{"formula": "layered perovskite lanthanum dititanate", "sg": "P2₁, #4", "xc": "DFT (r2SCAN)", "elastic tensor component C11 [GPa]": 305, "elastic tensor component C12 [GPa]": 143, "elastic tensor component C13 [GPa]": 111, "elastic tensor component C22 [GPa]": 230, "elastic tensor component C23 [GPa]": 71.1, "elastic tensor component C33 [GPa]": 186}
{"formula": "V₄CoCuO₁₂", "sg": "P1, #1", "xc": "r²SCAN+U", "elastic tensor component C44 [GPa]": 29.3, "elastic tensor component C55 [GPa]": 33.9, "elastic tensor component C66 [GPa]": 34.5, "elastic tensor component C14 [GPa]": 0.4, "elastic tensor component C15 [GPa]": 3.7, "elastic tensor component C16 [GPa]": 5.7}
{"formula": "MnNbP₂", "sg": "Pnma, #62", "xc": "DFT (r2SCAN)", "elastic tensor component C44 [GPa]": 106, "elastic tensor component C55 [GPa]": 80.2, "elastic tensor component C66 [GPa]": 135}
{"formula": "Ba2Zn(BO3)2", "sg": "R-3m", "xc": "DFT (r2SCAN)", "remark": "elastically unstable", "elastic tensor component C11 [GPa]": 207, "elastic tensor component C12 [GPa]": 148, "elastic tensor component C13 [GPa]": 51.8, "elastic tensor component C33 [GPa]": 112, "elastic tensor component C44 [GPa]": -0.9, "elastic tensor component C14 [GPa]": 36.1}
{"formula": "Pd₂RuLa₄", "sg": "C2/m, #12", "xc": "DFT (r2SCAN)", "elastic tensor component C11 [GPa]": 59.0, "elastic tensor component C12 [GPa]": 46.1, "elastic tensor component C13 [GPa]": 38.2, "elastic tensor component C22 [GPa]": 81.0, "elastic tensor component C23 [GPa]": 32.9, "elastic tensor component C33 [GPa]": 84.3}
{"formula": "ZnMn₂N", "sg": "C2/m, #12", "xc": "DFT (r2SCAN)", "elastic tensor component C46 [GPa]": 2.3}
{"formula": "Sr₂OTe", "sg": "P4/nmm, #129", "xc": "r²SCAN+rVV10", "elastic tensor component C11 [GPa]": 77.4, "elastic tensor component C12 [GPa]": 66.2, "elastic tensor component C13 [GPa]": 16.3, "elastic tensor component C33 [GPa]": 96.4, "elastic tensor component C44 [GPa]": 17.4, "elastic tensor component C66 [GPa]": 51.8}
{"formula": "Y₂GeAs", "sg": "Cmcm, #63", "xc": "DFT (r2SCAN)", "elastic tensor component C44 [GPa]": 31.8, "elastic tensor component C55 [GPa]": 89.9, "elastic tensor component C66 [GPa]": 47.5}